Computed values

At the r2SCAN+rVV10 level, Cl-terminated Si<sub>0.5</sub>Ge<sub>0.5</sub>(100)-(2×1) (one Cl per dimer atom) after adsorption of 6.5 O atoms/nm² (1.23 nm² supercell) (remark: a rebuilt layer, which a real surface needn't reach; one random arrangement of the alloy; this method missed its lab check on level shifts) shows a change in vacuum level on surface modification, aligned to the potential in the slab interior of -0.19 eV.